compound, case, functional, remark, result
amorphous In-Ga-Zn oxide (In:Ga:Zn = 4:2:3), "O atom (bonded to 2 In, 1 Ga and 1 Zn; 2.53 Å from the defect) at interstitial H (charge -1; as H on metal; nearest metals Zn at 1.7 Å, In at 2.0 Å, Ga at 2.5 Å, Zn at 3.0 Å and In at 3.1 Å)", r2SCAN, "not checked against measurements; a learned potential made the glass; usually not the lowest form at this charge; includes a lasting rearrangement of the glass; without the cell's charged background, about 0.2 eV higher per unit of positive charge; with the core hole its sign may differ", "initial-state O 1s core-level binding energy shift relative to the O average in the defect-free film 0.03 eV; O 1s BE shift (initial state only, same atom, defective minus pristine) -0.44 eV"
"aqueous SiH₃-NHSiH₃ + OH⁻ reaction (Si–N cleavage, cluster model of hydrogen-rich nitride or polysilazane)", "3 further explicit waters, etchant at 1 mol/L, associative path", ωB97M-V/SMD//B3LYP-D4, this method missed its lab check; the change with temperature is unreliable; ωB97M-V's Si-N barriers are far below those from measured etch rates, ΔG‡ at 80 °C (maximum rise in G from the reactants or any prior minimum) 52.9 kJ mol⁻¹; log10 of the pseudo-first-order Eyring rate constant per bond in s⁻¹ at 80 °C and 1 mol/L etchant 5.0